First-principles data

Formula  Symmetry  Case  Functional  Remark  Result
Sn$_{2}$Ge$_{3}$  Cm  In$_\text{Sn}$ (next to 1 Ge and 3 Sn), dopant: In, 25%  DFT (PBEsol)  -  density of electronic states g(E) within roughly 0.4 eV on either side of the Fermi level 0.180 states/eV per atom
WTa  P2/m  (0 1 0) surface, 11.3 Å slab  DFT (r2SCAN)  -  surface energy γ 3.0 J m⁻²
PtIrMn$_{2}$  C2/m  (0 0 1) surface, 4.3 Å slab  DFT (r2SCAN)  not the ground state  density of electronic states g(E) within roughly 0.2 eV on either side of the Fermi level 0.844 states/eV per atom; degree of spin polarisation around E$_{F}$ 29.22 %; highest spin moment of any atom 3.840 μB
ZnMgSiO$_{4}$  I2$_{1}$2$_{1}$2$_{1}$  -  PBE0@PBE  -  theoretical largest gap near E$_{F}$ 6.110 eV; theoretical energy of the lowest unoccupied state relative to the highest occupied state 6.110 eV
SnSi$_{3}$C$_{4}$  Amm2  B$_\text{C}$ (next to 2 Si and 2 Sn), 1-in-16 replacement  DFT (PBEsol)  doubtful  total magnetic moment per cell 0.219 μB; highest spin moment of any atom 0.039 μB
Ni$_{3}$CoB$_{2}$  Fmm2  (1 1 0) surface, 5.4 Å slab  DFT (PBEsol)  -  surface energy γ 2.8 J m⁻²
GeSiO$_{4}$  Pmmm  -  DFT (r2SCAN)  doubtful: it includes the strain energy of another functional's geometry  enthalpy of formation -2.3 eV/atom
Co$_{3}$Al  Pm$\bar{3}$m  -  DFT (PBEsol)  -  net magnetization 0.9 μB/atom
Sn$_{2}$SSe  P2$_{1}$/m  2D sheet, 1-layer-thick film  rev-vdW-DF2  -  VBM depth below vacuum 4.6 eV
In  P6$_{3}$/mmc  -  PBE+D3(BJ)  -  density of electronic states g(E) within roughly 0.4 eV on either side of the Fermi level 0.463 states/eV per atom
Hg$_{2}$Cd$_{4}$S$_{5}$Te  P1  neutral S$_\text{i}$, supercell size: 24 atoms  DFT (PBE)  -  largest displacement of a host atom 1.124 Å
ZnSnSe$_{2}$  R3m  2D sheet, 1-layer-thick film  PBE+D3(BJ)  doubtful  VBM depth below vacuum 6.2 eV
ZrPCl  P3m1  2D sheet, 3-layer-thick film  PBE+D3(BJ)  -  cleaving energy 0.4 J m⁻²
tetragonal CaMgMoO₈W  I4̄  -  DFT (r2SCAN)  doubtful: it includes the strain energy of another functional's geometry  enthalpy of formation -2.6 eV/atom
Ti4AlSi4Ge3  C2  -  DFT (r2SCAN)  -  density of electronic states g(E) within roughly 0.4 eV on either side of the Fermi level 0.412 states/eV per atom; E$_{mix}$ (ref. TiSiGe and TiAlSi, both Fdd2) -10.52 meV/atom
NiPdGeSi  P2$_{1}$/m  (0 1 0) surface, 3.4 Å slab  DFT (r2SCAN)  -  work function 4.7 eV